* LaNiP (space group P6$_3$/mmc, no. 194), element: Ni: r2SCAN mean screening shift of Ni 2p3/2 -0.03 eV
* PbBiSe$_2$ (space group R$\bar{3}$m, no. 166): r2SCAN density 8.30 g/cm³, cohesive energy 2.91 eV/atom, states at Fermi level 0.462 per eV per atom [measured: PbBiSe2 (tetragonal): density 8.9 g/cm³ (calculated from X-ray cell)]